DFT results

## KLi2PO3S (No. 8)
r2SCAN results
remark: doubtful
reciprocal of the direction-averaged inverse hole effective mass: 2.959 m₀